Simulation summary

With HSE06-D3(BJ)//r²SCAN+rVV10 with a ωB97M-V cluster correction, we obtain for the reaction GeH3SiH3(g) → GeH3* + SiH3* (dissociative adsorption) at two bonded surface atoms (bare Si and bare Si) on silicon (110) passivated with hydrogen except at the sites involved (periodic cell with a 1.25 nm² cross section) (remark: not checked against measurements) a reactant Ead (negative for exothermic adsorption) of -0.62 eV and an energy of reaction from isolated reactants to product of -2.67 eV.